Calculated properties

orthorhombic La3CoO7 (space group Cmcm, #63) was studied in r2SCAN+U, where its main component V_zz of the EFG tensor at Co equals 12.4 ×10²¹ V/m², its quadrupole asymmetry parameter for cobalt equals 0.81, its absolute value of eQV_zz/h at the cobalt nucleus equals 126 MHz and its max. NQR freq. (Co) equals 25.1 MHz. Within r2SCAN+U+rVV10, Mo3SeCl7 (space group Cm) is found to have a main component V_zz of the EFG tensor at Se of 8.19 ×10²¹ V/m² and a quadrupole asymmetry parameter for selenium of 0.83. Within r2SCAN meta-GGA, tetragonal SrCuAlSi2 (space group I-4m2, #119) is found to have a main component V_zz of the EFG tensor at Si of 2.69 ×10²¹ V/m² and a quadrupole asymmetry parameter for silicon of 0.27. Within r2SCAN+rVV10, monoclinic Tl4ScCl7 (space group C2/m, #12) is found to have a main component V_zz of the EFG tensor at Sc of 3.42 ×10²¹ V/m², a quadrupole asymmetry parameter for scandium of 0.26, an absolute value of eQV_zz/h at the scandium nucleus of 18.2 MHz and a max. NQR freq. (Sc) of 3.88 MHz.